Simulation summary

optB88-vdW//rev-vdW-DF2 gives tungsten disilicide(211) in I4/mmm, tetragonal (outer planes as cut: Si/W/Si/Si at depths of 0.0/0.5/1.0/1.4 Å, axes: 3.2 × 3.2 × 7.9 Å) (remark: not checked against measurements) an E_surf of 2.33 J/m^2.
r²SCAN + Boltzmann transport predicts that L12 Al3Zr(111) with 7.8 O atoms per nm², deposited at random and annealed (configurational average (2 samples), supercell area A = 116 Å²) (remark: this method missed its lab check on pure metals; a wider cell would probably scatter more) has a drift-momentum loss fraction 1 − p on electron scattering (specular = 0) of 0.622 and a (ρ_film − ρ0)·t/2 for a thick film with two identical surfaces of 10.92 μΩ cm nm.
rev-vdW-DF2 gives an ordered monolayer of the alcohol C4H10O (R-OH → RO* + H*, R = butyl, H* on a surface anion) on bare (-111) surface of the monoclinic polymorph of HfO2 (Γ = 2.29 molecules nm⁻², 1/cell) (remark: this kind of calculation missed its lab check; such tilts were far too large) a θ_tilt of the chains (vs surface normal) of 74 degrees.
rev-vdW-DF2 gives the band of the bend of OH bonded to Si (the highest in wavenumber of 3 such; one mode per cell) at the reacting site before the step O-H* + SiH3(NiPr2) → O-SiH3* + HNiPr2 on SiO2 (amorphous, surface OH: 4.1 nm⁻²) (cell area 1.5 nm²) (remark: such values missed their lab check in r2SCAN+rVV10; one small patch, and a learned potential made the glass) a harmonic vibrational frequency of 1070 cm-1.
rev-vdW-DF2 gives the reaction Ir(MeCp)(cod)* → Ir(cyclo[CCH2CH2CHCHCH2CH2CH])(MeCp)* + H* on Ir(111) precovered with 0.6 (MeCp) per nm² (1.61 nm² cell, cod: 1,5-cyclooctadiene) (remark: this method missed its lab check on clean surfaces' barriers) a forward activation barrier from the adsorbed reactant of 0.54 eV.
PBEsol predicts that SrGeO3 crystallized in a perovskite lattice (monodomain I4/mcm crystal, stress-free lattice, a ≤ b ≤ c in the pseudocubic frame, fixed-strain values at 0 K) (remark: its symmetry isn't settled; the gap is narrow, which makes responses unsure) has an isotropic average of the static dielectric tensor of 22.5, a static κ along the a axis of 22.0, a b-axis static dielectric constant of 22.0 and a static relative permittivity along the c axis of 23.4.
ωB97X-D3(BJ) gives gaseous GeMe2F2⁻ (doublet, anion of: difluorodimethylgermane) (remark: the ion is at best metastable) a Hirshfeld atomic charge of Ge of 0.20 e, a Hirshfeld charge per methyl ligand of -0.21 e, a Hirshfeld charge q(F) per atom of -0.39 e, a Hirshfeld ρs(Ge) of 0.65, a Hirshfeld spin population per CH3 ligand of 0.07 and a Hirshfeld spin density on each fluorine atom of 0.11.
a collision-limit estimate on r²SCAN-D4//PBE0-D3(BJ) gives the gas-phase reaction LaPh3 → LaPh2 + Ph (remark: not checked against measurements) an upper limit of log10 k∞ (k∞ in s⁻¹) at 200 °C of -14.3, an upper limit of log10 k∞ (k∞ in s⁻¹) at 300 °C of -8.5 and an upper limit of log10 k∞ (k∞ in s⁻¹) at 400 °C of -4.4.
HSE06 predicts that oxygen vacancy in amorphous In2O3 (mean over 13 sites with 3 In around the O site, Fermi level at the conduction band minimum, against ½O2) (remark: a learned potential made the glass; not checked against measurements) has a defect formation energy E^f[X^q] for q = +2 of 1.81 eV.
r²SCAN+rVV10 gives a shorted capacitor of polar (Pca21) Hf0.5Zr0.5O2 (001) between Mo(110) electrodes (6 cation planes thick, ordered alloy, bcc Mo strained to fit the film, abrupt single-domain model, polarization counted from cubic fluorite) (remark: not checked against measurements) a minor principal strain imposed on the electrode to fit the film (positive in tension) of 0.7 % and a higher principal misfit strain in the electrode fitted to the film (+ tensile, − compressive) of 2.6 %.
harmonic transition-state theory on r²SCAN+rVV10//rev-vdW-DF2 gives the reaction CH2CCHCCH* + O* → CHCCHCCH* + OH* on Mo(110) (remark: the same calculation in rev-vdW-DF2 missed its lab check on barriers) a base-10 logarithm of the per-site forward rate constant in s⁻¹ at 200 °C and unit coverages of 0.9, a base-10 logarithm of the per-site forward rate constant in s⁻¹ at 300 °C and unit coverages of 3.0, a base-10 logarithm of the per-site forward rate constant in s⁻¹ at 400 °C and unit coverages of 4.6 and a log10 of the site-normalized backward rate constant in s⁻¹ at unit coverages, 300 °C of 6.5.
ωB97M-V/SMD//B3LYP-D4 with no outer waters predicts that the aqueous equilibrium [In(H2O)6]³⁺ + HPO4²⁻ ⇌ [In(HPO4)(H2O)5]⁺ + H2O (ligand, in any protonation state: phosphate) (remark: this method missed its lab check; the method's mean absolute error on like measurements is 8.1 log units) has a base-10 logarithm of the binding constant K at 25 °C of 21.2 and a ΔrG⦵(25 °C) of -121.3 kJ/mol.
rev-vdW-DF2 predicts that an adsorbed tantalum cluster of 5 atoms on clean MgO(100) (putative global minimum, unreacted with the surface) (remark: the same calculation in r2SCAN+rVV10 missed its lab check; the program warned about an electronic state) has an energy gain per atom on clustering of isolated adatoms (positive if clustering is favourable) of 3.57 eV, a dissociation energy for loss of one atom as an isolated adatom of 4.91 eV, an E_form per atom (vs. bulk metal) of 2.79 eV, a mean adsorption energy per atom relative to free atoms (positive = exothermic) of 5.47 eV and a fragmentation energy into adsorbed clusters of 3 and 2 atoms of 6.05 eV.
B2GP-PLYP-D3(BJ)//ωB97X-D3(BJ) predicts that dissociative electron attachment to gas-phase Sn(OAc) giving OAc⁻ and Sn (remark: not checked against measurements; an atom's spin-orbit lowering may be too small) has a thermochemical reaction threshold ΔE(0 K) of 0.89 eV.
r²SCAN+rVV10 predicts that the reaction SiH3CH3(g) → SiH2CH3* + H* (dissociative adsorption) at the two atoms of one dimer (bare Ge and bare Ge) on clean 2×1 Si(001) with all top-layer sites occupied by germanium (2.36 nm² surface cell) (remark: this method missed its lab check on barriers) has an activation barrier relative to the adsorbed state of 0.61 eV, a transition-state energy relative to the separated reactants of 0.09 eV, an Ea,rev of 1.76 eV and an overall reaction barrier, maximum energy rise from any state to a subsequent state of 0.61 eV.
ωB97M-V//ωB97X-D3(BJ) predicts that the gas-phase dissociation Mo(iPrCp)H⁻ → Mo(iPrCp) + H⁻ (remark: not checked against measurements; a ground state's spin is unsure) has an energy of dissociation at 0 K of 3.26 eV.